Computed values

Calculations on B2 RuSi (-3% axial strain in the [110] direction) with PBE yield a density of 8.540 g/cm³, a mean distance to the nearest neighbour of 2.496 Å, a shortest distance from Si to its first shell of neighbours of 2.496 Å, a longest distance from Si to its first shell of neighbours of 2.577 Å and a mean transverse strain of 1.131 %. In experiments on unstrained RuSi (β, B2, Pm-3m), the density is 8.5 g/cm³. With PBEsol, we obtain for Cu3Sn (P63/mmc) (-1% biaxial strain in the (0001) plane) a density of states within about 0.2 eV of the Fermi level of 0.248 states/eV per atom. With PBEsol, we obtain for monoclinic Sn3Sb2Te6 (C2/m) (biaxially strained by +0.5% in the (010) plane) a longest distance from Te to its first shell of neighbours of 3.185 Å and a strain normal to the (010) plane of -0.084 %. Calculations on hexagonal Cr4AlSnC2 (chromium aluminum tin carbide) (P-6m2) with LDA yield a net moment of 0.14 μB per atom. With PBEsol, we obtain for trigonal TaGeSi (P3_212) a density of states within about 0.2 eV of the Fermi level of 0.353 states/eV per atom. Calculations on monoclinic Cd3ZnS4 (cadmium zinc sulfide) (Pm) (biaxially strained by +0.5% in the (001) plane) with PBEsol yield a volume of 23.4 Å³ per atom. With PBEsol, we obtain for cubic Nb6AlSb (niobium aluminum antimonide) (Pm-3) (lattice parameters set to Nb6AlAs values) a theoretical band gap of 0.00 eV. With PBE, we obtain for trigonal VSiC2 (P3m1) a volume of 11.0 Å³ per atom. Calculations on orthorhombic intermetallic MnFe2Pt2Co7 (Pmm2) with PBE yield an energy of formation of -0.05 eV per atom. Calculations on tetragonal Sn4As (tin arsenide) (I4/mmm) with WC yield a density of states within about 0.2 eV of the Fermi level of 0.565 states/eV per atom. With rev-vdW-DF2, we obtain for half-Heusler TiCoSb a volume of 17.1 Å³ per atom. Calculations on a sheet of NbWS2Se2 (+1.5% biaxial strain in its plane) with revPBE (remark: doubtful) yield a work function of 5.66 eV.